## C (space group #227), interstitial chromium, neutral charge state
PBEsol results
remark: its small supercell probably lowers the symmetry; from a small supercell, whose images affect the defect strongly
chromium–carbon separation for the 8th closest C in the combined coordination environment of Cr and its unrelaxed site: 1.97 Å
chromium–carbon separation for the 9th closest C in the combined coordination environment of Cr and its unrelaxed site: 1.97 Å
chromium–carbon separation for the 10th closest C in the combined coordination environment of Cr and its unrelaxed site: 1.99 Å